Simulation summary

α-cristobalite SiO2(101) with 4.9 single silanols per nm², band of the rock of CH3 bonded to Si (mixed with the antisymmetric Si-C stretch of CH3 bonded to Si; motion of the slab's own bonds; the 3rd highest in wavenumber of 3 such; 2 modes per cell) at the reacting site before the step O-SiMe3* + SiH(NMe2)3 → O-SiH(NMe2)2* + SiMe3(NMe2) (earlier: SiMe3(NMe2) binds at O-H and loses NMe2 as HNMe2), 1.6 nm² cell | rev-vdW-DF2 (remark: not checked against measurements; less sure, as it couples to atoms that were held) | infrared intensity (per cell, field normal to the surface): 0.2 km/mol